Calculated properties

KAuC2 [P4_2/mmc], -1.2% biaxial strain in the (001) plane / PBEsol / frequency of the lowest Γ-point optical mode (negative values denote imaginary frequencies): 25.34 cm-1 / average high-frequency dielectric constant: 4.446 / directionally averaged long-wavelength refractive index: 2.108 / n_e − n_o: -0.452
LiAgS [Pmn2_1] / PBEsol (remark: doubtful) / average high-frequency dielectric constant: 6.599 / directionally averaged long-wavelength refractive index: 2.569
BeZnGe2As4 [I-4] / HSE06 / calculated lowest direct bandgap: 1.578 eV
β-strontium disilicide [I4_1/amd] / PBEsol (remark: doubtful) / ħω_p,c: 2.843 eV